Calculated properties

V10NbW (C2/m) (C2/m order) was studied in HSE06, where its density of states within about 0.4 eV of the Fermi energy equals 1.155 states/eV per atom. Within PBEsol, GeAs2S2Te2 (Pmm2, orthorhombic) (on the lattice of GeSb2S2Te2) is found to have a density of states within about 0.4 eV of the Fermi energy of 0.339 states/eV per atom. MgZrCuRh (P-42m) was studied in MS-PBEl, where its density of states within about 0.4 eV of the Fermi energy equals 0.600 states/eV per atom. Within MGGAC, Nb4O5 (P42/nmc) (+2.4% biaxial strain in the (100) plane, other dimensions held) is found to have a density of states within about 0.4 eV of the Fermi energy of 0.318 states/eV per atom. TiZr6Bi (P-3, trigonal) was studied in mBEEF, where its density of states within about 0.4 eV of the Fermi energy equals 1.325 states/eV per atom. CoSe (Fm-3m, cubic) was studied in r²SCAN, where its density of states within about 0.4 eV of the Fermi energy equals 0.966 states/eV per atom and its largest normal-mode wavenumber at the simulation cell's Brillouin-zone center equals 186.8 1/cm. Mn2CoPd9 (I4/mmm, tetragonal) (I4/mmm order with 56% unlike pairs) was studied in r²SCAN, where its density of states within about 0.4 eV of the Fermi energy equals 0.774 states/eV per atom, its spin polarization near E_F equals -29.28 % and its max. atomic spin moment m_s equals 4.082 Bohr magnetons. Ca7Bi3O2 (I4/mmm, tetragonal) (+1.6% biaxial strain in the (001) plane) was studied in LDA, where its density of states within about 0.4 eV of the Fermi energy equals 0.501 states/eV per atom. Within HSE12, Co8BC3 (C2/m, monoclinic) (no spin) is found to have a density of states within about 0.4 eV of the Fermi energy of 0.418 states/eV per atom. Within revTPSS, WCrO6 (P4/nmm) (at 15 GPa) is found to have a density of states within about 0.4 eV of the Fermi energy of 0.139 states/eV per atom. Within LDA, UCo3 (R-3m, rhombohedral) (+1.5% biaxial strain in the (0001) plane) is found to have a density of states within about 0.4 eV of the Fermi energy of 1.587 states/eV per atom, an elastic strain energy of 7.825 meV/atom and a ⟨σ_∥⟩ (tension positive) of 6.645 GPa. Ti4Ag3Au5 (I4mm, tetragonal) was studied in PBEsol (remark: doubtful: the average over energy may be far from the value at the Fermi level itself, and can even change the other way), where its density of states within about 0.4 eV of the Fermi energy equals 0.430 states/eV per atom. Within PBEsol, Ru2NiCuAl2 (P4mm, tetragonal) (+0.5% uniaxial strain along [100]) is found to have a density of states within about 0.4 eV of the Fermi energy of 0.853 states/eV per atom, an elastic strain energy of 0.134 meV/atom and a uniaxial stress σ (positive in tension) of 0.688 GPa. Nb3CrC2N2 (P3m1, trigonal) (spins ferromagnetic) was studied in r²SCAN, where its density of states within about 0.4 eV of the Fermi energy equals 0.379 states/eV per atom, its spin polarization near E_F equals 14.27 % and its max. atomic spin moment m_s equals 2.215 Bohr magnetons. Ti2MoWAg6Al6 (Fmmm, orthorhombic) (-2.4% uniaxial strain along [010]) was studied in PBEsol, where its density of states within about 0.4 eV of the Fermi energy equals 0.721 states/eV per atom, its elastic strain energy equals 3.938 meV/atom and its uniaxial stress σ (positive in tension) equals -3.090 GPa. Ni5Cu4Sn2Sb (P3m1) was studied in vdW-DF3-opt1, where its density of states within about 0.4 eV of the Fermi energy equals 0.558 states/eV per atom. Mn2Pd4SiGe (Amm2, orthorhombic) (spins ferromagnetic) was studied in PBEsol, where its density of states within about 0.4 eV of the Fermi energy equals 0.442 states/eV per atom, its spin polarization near E_F equals -23.61 % and its max. atomic spin moment m_s equals 3.799 Bohr magnetons. Within PBEsol, HfZrTi2As2 (Cmmm, orthorhombic) is found to have a density of states within about 0.4 eV of the Fermi energy of 0.581 states/eV per atom, a G_VRH of 76.58 GPa, a Hill Young's modulus E_H of 196.7 GPa, a largest normal-mode wavenumber at the simulation cell's Brillouin-zone center of 356.9 1/cm, an E − E(I4mm ordering) of 0.092 meV/atom and a ν (Hill average) of 0.284. Ag8CuSn3 (P3m1) (at 1 GPa) was studied in HSE06+D3(BJ) (remark: doubtful), where its density of states within about 0.4 eV of the Fermi energy equals 0.231 states/eV per atom. Within r²SCAN, Cd4N2Se (Cmcm, orthorhombic) is found to have a density of states within about 0.4 eV of the Fermi energy of 0.084 states/eV per atom. Within r²SCAN+D3(BJ), VS2 (P63/mmc, hexagonal) (remark: doubtful: a missing or small moment may come from starting with too little spin, or none) is found to have a density of states within about 0.4 eV of the Fermi energy of 0.658 states/eV per atom. CoPtAl2 (R3) was studied in LDA, where its density of states within about 0.4 eV of the Fermi energy equals 0.670 states/eV per atom. Ta3MoN2 (P3m1, trigonal) was studied in PBEsol, where its density of states within about 0.4 eV of the Fermi energy equals 0.503 states/eV per atom. WTiO4 (I41md, tetragonal) was studied in r²SCAN (remark: doubtful: the average over energy may be far from the value at the Fermi level itself, and can even change the other way), where its density of states within about 0.4 eV of the Fermi energy equals 0.517 states/eV per atom.